amorphous multicomponent oxide with In, Ga and Zn cations in a mole ratio of 1:3:6, O atom (neighbours Ga at 1.82 Å (which has 4 O), Zn at 1.93 Å (4 O), Zn at 1.93 Å (5 O)), defect-free, melt-quenched sample 6, broadened by 1 eV, energy scale aligned to the experimental peak of ZnO by r2SCAN with half a core hole (remark: not checked against measurements; a learned potential made the glass) => O K-edge XANES peak height (absolute cross section, peak 1 of 4) 1.16 Mb, O K-edge XAS intensity at the top of peak 2 of 4 (as a cross section) 0.72 Mb, O K-edge XAS peak height (absolute cross section, 3rd of 4 peaks) 0.59 Mb, O K-edge absorption cross section at the 4th of 4 peaks 0.47 Mb
low-density a-InGaZnO4 model with ρ = 4.75 g·cm⁻³, O atom (neighbours Ga at 1.82 Å (which has 4 O), Zn at 1.88 Å (3 O), In at 2.54 Å (4 O); 3.37 Å from the defect) at an O vacancy (charge 0; the missing O was bonded to 2 In and 1 Ga; nearest metals In at 1.5 Å, Ga at 1.9 Å, Zn at 3.0 Å, In at 3.1 Å and Ga at 3.4 Å), broadened by 1 eV, energy scale aligned to the experimental peak of ZnO by r2SCAN with a full core hole (remark: not checked against measurements; a learned potential made the glass; includes a lasting rearrangement of the glass) => O K-edge XANES peak height (absolute cross section, peak 1 of 3) 1.33 Mb, O K-edge XAS intensity at the top of peak 2 of 3 (as a cross section) 0.50 Mb, O K-edge XAS peak height (absolute cross section, 3rd of 3 peaks) 0.58 Mb
amorphous ternary oxide containing indium and zinc in a mole ratio of 5 to 1, O atom (neighbours In at 2.14 Å (which has 5 O), In at 2.18 Å (6 O), In at 2.18 Å (6 O), In at 2.37 Å (6 O); 3.35 Å from the defect) at an O vacancy (charge +2; the missing O was bonded to 2 In and 1 Zn; nearest metals Zn at 2.1 Å, In at 2.5 Å, In at 2.5 Å, Zn at 2.6 Å and In at 3.4 Å), broadened by 1 eV, energy scale aligned to the experimental peak of ZnO by r2SCAN with half a core hole (remark: not checked against measurements; a learned potential made the glass) => O K-edge XANES peak height (absolute cross section, peak 1 of 3) 1.04 Mb, O K-edge XAS intensity at the top of peak 2 of 3 (as a cross section) 0.89 Mb, O K-edge XAS peak height (absolute cross section, 3rd of 3 peaks) 0.40 Mb
amorphous ternary oxide containing indium and gallium in a mole ratio of 1 to 2, O atom (neighbours Ga at 1.84 Å (which has 4 O), Ga at 1.87 Å (5 O), Ga at 1.89 Å (6 O)), defect-free, melt-quenched sample 6, broadened by 1 eV, energy scale aligned to the experimental peak of ZnO by r2SCAN with half a core hole (remark: not checked against measurements; a learned potential made the glass) => O K-edge XANES peak height (absolute cross section, peak 1 of 2) 1.35 Mb, O K-edge XAS intensity at the top of peak 2 of 2 (as a cross section) 1.19 Mb
amorphous multicomponent oxide with In, Ga and Zn cations in a mole ratio of 1:4:1, O atom (neighbours Ga at 1.85 Å (which has 4 O), Ga at 1.94 Å (4 O), In at 2.14 Å (5 O)), defect-free, melt-quenched sample 6, broadened by 1 eV, energy scale aligned to the experimental peak of ZnO by r2SCAN with half a core hole (remark: not checked against measurements; a learned potential made the glass) => O K-edge XANES peak height (absolute cross section, peak 1 of 4) 1.27 Mb, O K-edge XAS intensity at the top of peak 2 of 4 (as a cross section) 1.17 Mb, O K-edge XAS peak height (absolute cross section, 3rd of 4 peaks) 0.49 Mb, O K-edge absorption cross section at the 4th of 4 peaks 0.49 Mb
amorphous In-Ga oxide (In:Ga = 2:1), O atom (neighbours Ga at 1.86 Å (which has 3 O), In at 2.06 Å (5 O), In at 2.11 Å (5 O); 2.39 Å from the defect) at an O vacancy (charge 0; the missing O was bonded to 2 In and 1 Ga; nearest metals Ga at 1.6 Å, In at 1.9 Å, In at 2.6 Å, Ga at 3.1 Å and In at 3.6 Å), 1 eV broadening, energy scale calibrated to ZnO's measured peak by r2SCAN with a full core hole (remark: not checked against measurements; a learned potential made the glass) => O K-edge XANES peak height (absolute cross section, peak 1 of 3) 0.81 Mb, O K-edge XAS intensity at the top of peak 2 of 3 (as a cross section) 0.89 Mb, O K-edge XAS peak height (absolute cross section, 3rd of 3 peaks) 0.40 Mb
amorphous multicomponent oxide with In, Ga and Zn cations in a mole ratio of 2:3:1, O atom (neighbours Ga at 1.87 Å (which has 4 O), Zn at 1.93 Å (4 O), Zn at 2.00 Å (5 O), In at 2.38 Å (5 O)), defect-free, melt-quenched sample 4, broadened by 1 eV, energy scale aligned to the experimental peak of ZnO by r2SCAN with half a core hole (remark: not checked against measurements; a learned potential made the glass) => O K-edge XANES peak height (absolute cross section, peak 1 of 2) 1.42 Mb, O K-edge XAS intensity at the top of peak 2 of 2 (as a cross section) 0.49 Mb
amorphous Ga-Zn oxide (Ga:Zn = 2:1), O atom (neighbours Ga at 1.85 Å (which has 4 O), Zn at 1.94 Å (4 O), Zn at 2.09 Å (4 O), Zn at 2.14 Å (2 O); 2.93 Å from the defect) at an O vacancy (charge 0; the missing O was bonded to 1 Ga and 2 Zn; nearest metals Zn at 1.3 Å, Ga at 1.8 Å, Zn at 2.8 Å, Ga at 3.0 Å and Zn at 3.1 Å), 1 eV broadening, energy scale calibrated to ZnO's measured peak by r2SCAN with a full core hole (remark: not checked against measurements; a learned potential made the glass; includes a lasting rearrangement of the glass) => O K-edge XANES peak height (absolute cross section, peak 1 of 3) 0.76 Mb, O K-edge XAS intensity at the top of peak 2 of 3 (as a cross section) 1.09 Mb, O K-edge XAS peak height (absolute cross section, 3rd of 3 peaks) 0.38 Mb
amorphous ternary oxide containing gallium and zinc in a mole ratio of 1 to 1, O atom (neighbours Ga at 1.86 Å (which has 4 O), Ga at 1.93 Å (4 O), Ga at 1.97 Å (4 O); 1.86 Å from the defect) at an O vacancy (charge +2; the missing O was bonded to 2 Ga and 1 Zn; nearest metals Ga at 2.0 Å, Ga at 2.4 Å, Zn at 2.7 Å, Ga at 3.5 Å and Ga at 3.7 Å), broadened by 1 eV, energy scale aligned to the experimental peak of ZnO by LAK with a full core hole on r2SCAN geometries (remark: not checked against measurements; a learned potential made the glass) => O K-edge XANES peak height (absolute cross section, peak 1 of 3) 1.12 Mb, O K-edge XAS intensity at the top of peak 2 of 3 (as a cross section) 1.02 Mb, O K-edge XAS peak height (absolute cross section, 3rd of 3 peaks) 0.44 Mb
amorphous multicomponent oxide with In, Ga and Zn cations in a mole ratio of 2:1:3, O atom (of a hydroxyl; neighbours In at 2.12 Å (which has 4 O), In at 2.32 Å (5 O), In at 2.60 Å (6 O); H at 0.973 Å; 0.97 Å from the defect) at interstitial H (charge +1; as a hydroxyl; nearest metals In at 2.5 Å, In at 2.7 Å, In at 2.8 Å, Zn at 2.9 Å and Zn at 3.1 Å), broadened by 1 eV, energy scale aligned to the experimental peak of ZnO by r2SCAN with a full core hole (remark: not checked against measurements; a learned potential made the glass) => O K-edge XANES peak height (absolute cross section, peak 1 of 2) 1.11 Mb, O K-edge XAS intensity at the top of peak 2 of 2 (as a cross section) 1.10 Mb
amorphous ternary oxide containing gallium and zinc in a mole ratio of 5 to 1, O atom (of a hydroxyl; neighbours Ga at 1.86 Å (which has 5 O), Ga at 1.94 Å (5 O); H at 0.997 Å; 1.0 Å from the defect) at interstitial H (charge +1; as a hydroxyl; nearest metals Ga at 2.3 Å, Ga at 2.3 Å, Ga at 2.5 Å, Ga at 3.3 Å and Ga at 3.3 Å), broadened by 1 eV, energy scale aligned to the experimental peak of ZnO by r2SCAN with half a core hole (remark: not checked against measurements; a learned potential made the glass) => O K-edge XANES peak height (absolute cross section, peak 1 of 3) 0.90 Mb, O K-edge XAS intensity at the top of peak 2 of 3 (as a cross section) 1.36 Mb, O K-edge XAS peak height (absolute cross section, 3rd of 3 peaks) 0.58 Mb
amorphous multicomponent oxide with In, Ga and Zn cations in a mole ratio of 3:2:1, O atom (neighbours Ga at 1.79 Å (which has 4 O), Zn at 2.01 Å (5 O), In at 2.06 Å (5 O)), defect-free, melt-quenched sample 6, broadened by 1 eV, energy scale aligned to the experimental peak of ZnO by LAK with a full core hole on r2SCAN geometries (remark: not checked against measurements; a learned potential made the glass) => O K-edge XANES peak height (absolute cross section, peak 1 of 4) 0.92 Mb, O K-edge XAS intensity at the top of peak 2 of 4 (as a cross section) 0.89 Mb, O K-edge XAS peak height (absolute cross section, 3rd of 4 peaks) 0.51 Mb, O K-edge absorption cross section at the 4th of 4 peaks 0.39 Mb
amorphous multicomponent oxide with In, Ga and Zn cations in a mole ratio of 2:1:1, mean spectrum of 8 random O atoms, defect-free, melt-quenched sample 5, broadened by 1 eV, energy scale aligned to the experimental peak of ZnO by r2SCAN with a full core hole (remark: not checked against measurements; a learned potential made the glass) => absorption cross-section at the only O K-edge peak 1.00 Mb